First-principles data

Task: estimate the DFT (r2SCAN) result for the point defect Bi_Sn in Ca2SnO4 (calcium orthostannate) (No. 74) (1 out of 4).
Answer: cell parameter a 6.580 angstrom, cell parameter along the b axis 6.694 angstrom, cell length c 9.529 angstrom, ⟨dNN⟩ (dopant site, 6-fold coordination) 2.258 angstrom and change in average atomic volume 2.459 %

Task: estimate the DFT (r2SCAN) result for the point defect Co_Cu in Ag2CuVTe4 (No. 111) (1 out of 4).
Answer: cell parameter a 6.364 angstrom, cell length c 5.968 angstrom, ⟨dNN⟩ (dopant site, 4-fold coordination) 2.513 angstrom and change in average atomic volume -0.177 %

Q: What does DFT (r2SCAN) give for the point defect Co_Ni in NiCu2Al2 (No. 166) (1 out of 7)?
A: The cell parameter a is 2.682 angstrom, the cell length c is 30.97 angstrom, the ⟨dNN⟩ (dopant site, 12-fold coordination) is 2.599 angstrom and the change in average atomic volume is 0.510 %.

Q: What does DFT (r2SCAN) give for La6Pd9Au3Si2Sb10 (No. 21) (dopants close together)?
A: The cell parameter a is 6.612 angstrom, the cell parameter along the b axis is 19.63 angstrom, the cell length c is 10.44 angstrom and the d_min(Si–Si) is 3.306 angstrom.

Task: estimate the hybrid DFT (HSE06) result for FeBi2F8 (No. 12).
Answer: cell parameter a 9.990 angstrom, cell parameter along the b axis 7.340 angstrom, cell length c 4.767 angstrom, density ρ 6.324 g/cm³, average nearest-neighbour interatomic distance 2.107 angstrom and average distance from Bi to its 8 nearest neighbors 2.413 angstrom

Task: estimate the DFT (r2SCAN) result for the point defect In_V in C15 TaV2 (No. 227) (1 out of 16).
Answer: cell parameter a 7.154 angstrom, ⟨dNN⟩ (dopant site, 6-fold coordination) 2.640 angstrom and change in average atomic volume 2.186 %

Task: estimate the DFT (r2SCAN) result for Pb substituting for In (site 2 of 3) in ScIn6AlN8 (C2/m) (1 in 12).
Answer: cell parameter a 21.33 angstrom, cell parameter along the b axis 3.251 angstrom, cell length c 5.630 angstrom, ⟨dNN⟩ (dopant site, 6-fold coordination) 2.395 angstrom and change in average atomic volume 1.866 %

Q: What does DFT (r2SCAN) give for the point defect Cd_Sn in cubic barium stannate (No. 221) (1 out of 8)?
A: The cell parameter a is 4.162 angstrom, the ⟨dNN⟩ (dopant site, 6-fold coordination) is 2.188 angstrom and the change in average atomic volume is 2.236 %.

Task: estimate the DFT (PBEsol) result for the point defect Zn_Ga (site 2 of 3) in La2NiGa8 (No. 65) (1 out of 24).
Answer: cell parameter a 6.105 angstrom, cell parameter along the b axis 6.110 angstrom, cell length c 11.37 angstrom, ⟨dNN⟩ (dopant site, 12-fold coordination) 3.088 angstrom and change in average atomic volume -0.019 %

Q: What does DFT (r2SCAN) give for HfTiSi2O8 (No. 71)?
A: The cell parameter a is 5.736 angstrom, the cell parameter along the b axis is 6.268 angstrom and the cell length c is 6.424 angstrom.

Q: What does DFT (r2SCAN) give for the point defect Au_Ag (site 4 of 5) in Ag5CuAl4 (No. 6) (1 out of 20)?
A: The cell parameter a is 2.868 angstrom, the cell parameter along the b axis is 4.518 angstrom, the cell length c is 12.30 angstrom, the ⟨dNN⟩ (dopant site, 12-fold coordination) is 2.850 angstrom and the change in average atomic volume is -0.070 %.

Task: estimate the DFT (r2SCAN) result for In4BiTe2 (No. 141).
Answer: cell parameter a 9.785 angstrom and cell length c 9.641 angstrom

Task: estimate the HSE06+D3 result for Hf4S5SeTe2 (Pm).
Answer: cell parameter a 8.979 angstrom, cell parameter along the b axis 3.719 angstrom, cell length c 9.188 angstrom, density ρ 6.541 g/cm³, average nearest-neighbour interatomic distance 2.586 angstrom and conventional unit cell angle β 89.90 degrees

Task: estimate the DFT (r2SCAN) result for the point defect Sr_Hf (4-fold site) in Hf3Ge2 (No. 127) (1 out of 18).
Answer: cell parameter a 7.199 angstrom, cell length c 3.704 angstrom, ⟨dNN⟩ (dopant site, 4-fold coordination) 2.891 angstrom and change in average atomic volume 2.431 %

Q: What does DFT (r2SCAN) give for Ba3TiSn2O9 (No. 164)?
A: The cell parameter a is 5.783 angstrom and the cell length c is 7.084 angstrom.

Task: estimate the DFT (r2SCAN) result for Y5Ni2As (Fmmm).
Answer: cell parameter a 10.68 angstrom, cell parameter along the b axis 10.68 angstrom and cell length c 12.92 angstrom